First-principles data

With r²SCAN, we obtain for Mg/InAs(110) an interface energy of -0.404 J/m².
With r²SCAN, we obtain for Hf2Si/Si(001) an interface energy of 1.19 J/m².